[1-210]-tilt symmetric grain boundary on (10-11) in hcp-Ti
functional: DFT-r2SCAN
remark: this method missed its lab check
EGB: 0.133 J m-2
interface excess volume per area: 0.09 Å

parallel bilayer of H-WTe2 on H-MoTe2 in AbA BcB stacking, stacking notation starts at the bottom, capitals mark anions, common in-plane lattice imposed on the layers
functional: DFT (LDA)
remark: not checked against measurements
vacuum-aligned VBM (upper-side vacuum): -4.963 eV
conduction band edge with respect to the vacuum level above the slab: -4.016 eV

process TeO2Br(g) + e⁻ → TeO2(g) + Br⁺(g) + 2e⁻
functional: B2GP-PLYP-D3(BJ)//ωB97X-D3(BJ)
remark: not checked against measurements
thermochemical threshold at 0 K: 12.18 eV

a-InGaZnO4, 11 non-hydroxyl O atoms (those within 4 Å of the defect) at interstitial H (charge +1; as a hydroxyl; nearest metals Ga at 2.3 Å, Zn at 2.4 Å, Zn at 2.6 Å, In at 2.8 Å and In at 2.8 Å)
functional: DFT-r2SCAN
remark: not checked against measurements; a learned potential made the glass; includes a lasting rearrangement of the glass; without the cell's charged background, about 0.2 eV higher per unit of positive charge
average initial-state O 1s BE shift vs. the same atoms in the defect-free cell: -0.20 eV

MoSi2(10-11) surface reaction SiHCl2* → SiCl2* + H* (hexagonal crystal structure, Si-terminated slab)
functional: rev-vdW-DF2
remark: this method missed its lab check; the saddle is mainly another motion than the bond's breaking
transition-state energy relative to the adsorbed reactant: 0.00 eV

gas-phase reaction GaCl2(OiPr) → GaHCl2 + Me2CO
functional: CCSD(T)//PBE0-D3(BJ)
remark: not checked against measurements
enthalpy change of the reaction at 298 K: 99.1 kJ/mol

cyclo[CH(Si)CHCHCHCH] adsorbed on Si-terminated ZrSi2(021) (axes c < a < b)
functional: rev-vdW-DF2
remark: this method missed its lab check
E_f [SiH4(g)/CH4(g)/H2(g) reference]: 4.77 eV

initially bare Cu(100), after adsorbing 23.7 H per nm², reaction H(g) → H(surface), 1.01 nm² cell
functional: r2SCAN+rVV10
remark: this method missed its lab check; a rebuilt layer, which a real surface needn't reach
mean differential reaction energy over the range from zero to this coverage: -2.39 eV

Si(111) with one H on each top Si atom, etch step (*Si)2SiF2 + HF(g) → (*Si)SiF3 + *SiH (HF breaking the Si-Si back bond; once the site has reacted with 1 HF), 1.15 nm² slab cell
functional: r2SCAN+rVV10
Si-F separation at the saddle point (bond formed in the reaction): 1.88 Å
Si-H separation at the saddle point (bond formed in the reaction): 1.84 Å
fluorine-hydrogen distance in the transition-state geometry, for the bond that breaks: 1.13 Å
Si–Si distance at the saddle point, bond broken by the reaction: 2.69 Å
lower bound on the imaginary frequency of the first-order saddle point: 761 cm⁻¹

a-InGaZnO (In:Ga:Zn = 2:1:2), O atom (bonded to 3 In and 1 Ga; 2.87 Å from the defect) at an O vacancy holding two H (charge +2; as one H on metal and a hydroxyl; the missing O was bonded to 2 In, 1 Ga and 1 Zn; nearest metals Zn at 1.9 Å, In at 2.2 Å, Ga at 2.4 Å, In at 2.6 Å and Zn at 3.2 Å)
functional: DFT-r2SCAN
remark: not checked against measurements; a learned potential made the glass; without the cell's charged background, about 0.2 eV higher per unit of positive charge; with the core hole its sign may differ
initial-state ΔBE(O 1s) vs. the O mean in the defect-free film: 0.45 eV
O 1s binding energy shift without final-state effects, relative to the same atom in the absence of the defect: 0.32 eV

individual Au atom on a free-standing 1H-TaS2 membrane with a single-atom Ta vacancy
functional: r2SCAN+rVV10 on rev-vdW-DF2 geometries
remark: not checked against measurements; a trap on the path costs more to leave; leaving the opening costs more; noisy, as this method makes the sheet falsely magnetic
ΔE‡ for passage through the sheet, relative to the landing site: 0.22 eV

Mo5Si3 in #140, interstitial Si (Si_i)
functional: DFT-r2SCAN
remark: this method missed its lab check on diffusion in compounds
migration barrier in the basal plane: 1.37 eV
Ea for diffusion in the a–b plane, formation energy included, stoichiometric material at 300 °C: 6.32 eV
migration energy along the c axis: 0.22 eV
defect formation energy plus migration barrier along the c axis, stoichiometric crystal at 300 °C: 5.17 eV

gas-phase dissociative ionization e⁻ + PMe2Ph → PMe2 + Ph⁺ + 2 e⁻
functional: PBE0-D3(BJ)//ωB97X-D3(BJ)
remark: not checked against measurements
thermochemical threshold at 0 K: 11.71 eV

O-terminated TiN(111) (1 ML of O on the sites of the next N layer, with H on one third of the O atoms), surface Ti atom (bonded to 3 O, and to O and N of the adsorbate; 0.8 Å above the adsorbate-free surface's top heavy atom) beside intact adsorbed NO, adsorbed at an areal density of 1.08/nm²
functional: r2SCAN on r2SCAN+rVV10 geometries
remark: an idealized termination; a bond of the surface opens
ground-state q_Bader(Ti): 2.20 e
final-state partial charge on Ti from Bader analysis, including the charge of the core hole: 1.89 e

a-GaZnO (Ga:Zn = 1:5), Ga atom (bonded to 4 O; 3.57 Å from the defect) at interstitial H (charge -1; as a hydroxyl; nearest metals Zn at 2.5 Å, Zn at 2.6 Å, Zn at 2.7 Å, Zn at 3.0 Å and Zn at 3.0 Å)
functional: LAK on r2SCAN geometries
remark: such values missed their lab check; a learned potential made the glass; it may ionize in a larger cell; metals trap two of the electrons, and in HSE06 such forms are almost never as stable as charge +1
C_Q (e²qQ/h) of ⁷¹Ga: -12.1 MHz

added K atom in a-SiN:H (H content 20 at.%), defect charge +1, EF at mid-gap, mean over cells (lowest-energy site in each)
functional: DFT-r2SCAN
remark: not checked against measurements; the glass is a bond-switching model; the guest binds to a flaw of the glass in some cells
formation energy in the K-rich limit (bulk K reference): -1.17 eV
solution energy relative to an isolated K atom: -2.02 eV

parallel bilayer of PtS2 on H-MoTe2 sliding from AbA BcA to AbA CaB stacking, stacking notation starts at the bottom, capitals mark anions, common in-plane lattice imposed on the layers
functional: optB86b-vdW
remark: not checked against measurements
lattice constant: 3.531 Å
electrostatic potential step change (top − bottom, in vacuum): 199.8 mV
switchable 2D polarisation (half the magnitude of the change in vertical dipole per unit area): 0.885 pC/m

peroxide O-O dimer (self-trapped holes, defect charge +2) in amorphous In-Zn-O (2:1 In:Zn), within a few Å of an O site at EV, original Zn–O bond distances 1.89/1.90/1.94/2.02 Å
functional: DD-PBE0
remark: a learned potential made the glass; not checked against measurements, and a related check on crystals missed; a single hole may be bound too weakly; one site in one model; includes a lasting rearrangement of the glass; a lower form of another sort isn't counted
defect correlation energy U_eff: -1.16 eV

untwisted (0°) bilayer of PtSe2 atop GaSe with the bottom-to-top stacking sequence AbbA BcA, stacking notation starts at the bottom, capitals mark anions, common in-plane lattice imposed on the layers
functional: optB86b-vdW
remark: not checked against measurements; sensitive to the choice of valence shells
vdW gap d_vdW (atomic plane to atomic plane): 3.051 Å

clean AlN(000-1)-2×2 with Al adatoms, reaction Ga(C2H5)3(g) → Ga(C2H5)2* + C2H5* (dissociative adsorption; Ga(C2H5)2 goes to the N rest atom and C2H5 to the Al adatom) at an adatom and the nearest rest atom (bare Al and bare N), 1.00 nm² cell
functional: r2SCAN+rVV10
remark: not checked against measurements
E_ads before reaction (negative = bound): -3.02 eV
energy of reaction, from isolated reactants to product: -3.93 eV

surface-bound F atom on Al-terminated RuAl(100)
functional: rev-vdW-DF2
nearest surface Al distance from adsorbate F: 1.71 Å

the gas-phase dissociation AlH2Ph → AlH2 + Ph
functional: ωB97M-V//ωB97X-D3(BJ)
remark: not checked against measurements
bond dissociation energy D_0: 4.06 eV

NiSi in #62, free-standing (100) slab, 0.77 nm thick,, 12 atomic layers thick, Si surface and Ni subsurface layers 0.87 Å apart on each side before relaxation, [010] transport at 300 K, resolved by projection onto atom-centered spheres
functional: DFT-r2SCAN
layer-resolved ballistic conductance fraction (layer 1 from the top, Si plane): 5.0 %
layer-resolved ballistic conductance fraction (layer 2 from the top, Ni plane): 15.1 %
layer-resolved ballistic conductance fraction (layer 3 from the top, Ni plane): 13.6 %
layer-resolved ballistic conductance fraction (layer 4 from the top, Si plane): 2.8 %
layer-resolved ballistic conductance fraction (layer 5 from the top, Si plane): 2.7 %
layer-resolved ballistic conductance fraction (layer 6 from the top, Ni plane): 10.8 %

NH(ads) on Ru(10-11), slab cell with a surface area of 0.93 nm²
functional: optB88-vdW//rev-vdW-DF2
average formation energy per adsorbed species at 13.0 per square nanometre, relative to NH3 and H2 in the gas phase: -0.15 eV
average formation energy per adsorbed species at 15.1 per square nanometre, relative to NH3 and H2 in the gas phase: 0.15 eV